DFT results

Formula; Symmetry; System; Theory; Average DOS within approximately ±0.2 eV of the Fermi level [states/eV per atom]
CoB(110) surface; Pnma; 5.2 Å thick; r2SCAN; 0.635